Simulation summary

crystal; symmetry; theory; heat of formation [eV atom⁻¹]
tetragonal FeRh₄Ir; P4/mmm; r2SCAN; -0.1